With r2SCAN meta-GGA, we obtain for Rb3La3S3Te2Se (Cm) an average distance from the Rb site to its 6 nearest neighbors of 3.521 Å.

With r2SCAN meta-GGA, we obtain for K2RbTlI4 (P2/m) an average distance from the Rb site to its 6 nearest neighbors of 3.639 Å.